{"formula": "zirconium-doped, cation-deficient Zn₀.₆₇Mg₀.₃₃O, hexagonal BN-like polymorph with planarity enforced, 2.08% dopant and 2.08% compensating vacancies on cation sites", "case": "cell and ions relaxed to zero stress, single Zn₃₀Mg₁₆ZrO₄₈ SQS cell", "xc": "r2SCAN+rVV10", "cell volume per cation [Å^3]": 22.40, "ratio of lattice constants c/a": 1.274}
{"formula": "reaction Ti(CH3)2(Cp)* → Ti(CH3)(Cp)* + CH3* on Si/Ti-terminated C54-TiSi2(131) (axes a < b < c)", "xc": "harmonic transition-state theory on rev-vdW-DF2", "remark": "this method missed its lab check on barriers", "log10 k_f(200 °C) in s⁻¹": 12.5, "log10 k_f(300 °C) in s⁻¹": 12.6, "log10 k_f(400 °C) in s⁻¹": 12.6, "log10 k_b (s⁻¹ per site, unit coverages) at 300 °C": 8.2}
{"formula": "H interstitial near the interfaces of ZrO₂ on SiO₂ on Si(001)", "case": "1.0 Å from the second SiO₂/ZrO₂ interface, numbered 3, into amorphous ZrO₂, charge +1 bonded to 1 O, charge -1 bonded to 2 Zr", "xc": "DFT-HSE06", "remark": "one site in one model; one charge is only metastable; the H stays a proton, with its electrons on the stack's own atoms; this method missed its lab check", "thermodynamic transition level ε(+1/0) relative to the Si valence band maximum [eV]": 1.87, "thermodynamic transition level (+1/0), energy below the conduction band minimum of Si [eV]": -0.75, "defect level (+1/0) above E_V of a-ZrO₂ [eV]": 5.15, "E_CBM(a-ZrO₂) − ε(+1/0) [eV]": -0.09, "defect level (+1/0) above E_V of a-SiO₂ [eV]": 5.72, "E_CBM(a-SiO₂) − ε(+1/0) [eV]": 1.75}
{"formula": "clean, dimerized Si₀.₅Ge₀.₅(100) with p(2x2) dimer buckling", "case": "surface Si atom (bonded to 2 Si and Ge, and to O of the adsorbate; 0.7 Å below the adsorbate-free surface's top heavy atom) beside intact adsorbed EtOH, 0.82 nm⁻² coverage", "xc": "r2SCAN ΔSCF on r2SCAN+rVV10 geometries", "remark": "one random arrangement of the alloy", "Si 2p3/2 BE (vs. E_vac of the adsorbate-free surface, one-point calibration to experiment) [eV]": 105.04, "binding energy offset of the silicon 2p3/2 photoemission peak from the substrate's own peak [eV]": 0.83, "initial-state Si 2p3/2 chemical shift referenced to the substrate signal [eV]": 0.65, "Si 2p3/2 XPS shift due to final-state effects, measured from the substrate's own peak [eV]": 0.18}
{"formula": "MoF* → Mo* + F* step on Si-terminated Mo₃Si(110) carrying a preadsorbed fluorine density of 5.9 per nm²", "case": "periodic surface cell of 1.35 square nanometres", "xc": "r2SCAN+rVV10//rev-vdW-DF2", "remark": "the same calculation in rev-vdW-DF2 missed its lab check on clean surfaces' barriers; the barrier may be too high, as the path starts above the reactants' lowest state; the layer rearranges into a higher form than its reference, and a lower one may exist", "coverage-induced shift of the transition-state energy from its clean-surface value, both relative to the gas phase [eV]": 0.56}
{"formula": "reaction Mo(N(CH3)2)4* + H* → Mo(N(CH3)2)3* + HN(CH3)2* on Mo(321) precovered with 10.8 H per nm²", "case": "periodic surface cell of 1.67 square nanometres", "xc": "r2SCAN+rVV10//rev-vdW-DF2", "remark": "the same calculation in rev-vdW-DF2 missed its lab check on clean surfaces' barriers; only an estimate, as no saddle converged", "E_a relative to separately adsorbed reactants [eV]": 1.16}
{"formula": "the aqueous cleavage of the Si-H bond of Si(SiH3)3-H (a cluster model of silicon) by HF", "case": "2 further explicit waters, etchant at 1 mol/L, associative path", "xc": "ωB97M-V/C-PCM//B3LYP-D4", "remark": "this method missed its lab check", "Gibbs free energy barrier at 25 °C (largest rise from the reactants or any preceding minimum) [kJ/mol]": 148.1, "log10(k_Eyring/s⁻¹) per bond at 25 °C with 1 mol/L etchant": -13.2}
{"formula": "ferroelectric orthorhombic HfO₂", "case": "O-site C complexed with O-site N, charge 0, spin 1/2, on the O site with 4 Hf at a mean 2.18 Å and the O site with 4 Hf at a mean 2.18 Å, about C1 symmetry, nucleus: Hf with 6 O at 2.03 to 2.38 Å and 1 C at 2.57 Å, 2.57 Å from the atom with the most spin", "xc": "DFT-HSE06", "remark": "the electron may be partly the host's own", "atomic spin population (Voronoi partitioning) [electrons]": 0.048, "s-projected spin magnetization within the atom's PAW sphere [electrons]": 0.001, "local p-channel spin population (PAW-sphere projection) [electrons]": 0.004, "integrated d spin density inside the atomic PAW sphere [electrons]": 0.031}
{"formula": "bare Cu(100) surface", "case": "surface Cu atom (bonded to 8 Cu, and to Cl of the adsorbate; 0.1 Å above the adsorbate-free surface's top heavy atom) beside intact adsorbed SiMe3Cl, 0.99 nm⁻² coverage", "xc": "r2SCAN ΔSCF on r2SCAN+rVV10 geometries", "remark": "its lab check passed, but had no case like this", "Cu 2p3/2 BE (vs. E_F, one-point calibration to experiment) [eV]": 932.49, "binding energy offset of the copper 2p3/2 photoemission peak from the substrate's own peak [eV]": -0.31, "initial-state Cu 2p3/2 chemical shift referenced to the substrate signal [eV]": -0.59, "Cu 2p3/2 XPS shift due to final-state effects, measured from the substrate's own peak [eV]": 0.28}
{"formula": "In-vacancy defect near the interface between Al₂O₃ and In₀.₅Ga₀.₅As(110)", "case": "in In₀.₅Ga₀.₅As, 2.6 Å off interface 2, lower face (110) of In₀.₅Ga₀.₅As against Al₂O₃, bonded to 4 As", "xc": "TASK", "remark": "one site in one model; a metastable level in HSE06; includes a wider rearrangement of the stack; the carrier is trapped on other atoms nearby; the defect moves or rebonds away from this site; not converged with the cell's size; a charge may be bound only by the small cell; an unsure charge correction; the same calculation in HSE06 missed its lab check", "thermodynamic charge transition level ε(-2/-3) referenced to the In₀.₅Ga₀.₅As valence band maximum [eV]": 0.57}
{"formula": "layered hexagonal (held flat) AlN with Ca on 8.33% of the cation sites and Hf on 8.33% of the cation sites", "case": "clamped to the wurtzite phase's (0001) plane at 0% biaxial strain, one quasi-random Al40Ca4Hf4N48 cell", "xc": "r2SCAN+rVV10", "average effective coordination number of N": 3.3, "mean bond distance of N to its bonded neighbours [Å]": 1.859}
{"formula": "amorphous Ga-Zn oxide (Ga:Zn = 1:2)", "case": "O atom (neighbours Ga at 1.85 Å (which has 4 O), Zn at 1.97 Å (3 O), Zn at 2.06 Å (3 O), Zn at 2.09 Å (5 O); 2.75 Å from the defect) at an O vacancy (charge 0; the missing O was bonded to 1 Ga and 2 Zn; nearest metals Ga at 1.5 Å, Zn at 1.6 Å, Zn at 2.0 Å, Ga at 3.1 Å and Zn at 3.6 Å), 1 eV broadening, energy scale calibrated to ZnO's measured peak", "xc": "r2SCAN with half a core hole", "remark": "not checked against measurements; a learned potential made the glass", "cross section at the 1st of 2 maxima in the O K-edge NEXAFS spectrum [Mb]": 1.07, "O K-edge XANES peak height (absolute cross section, 2nd of 2 peaks) [Mb]": 0.76}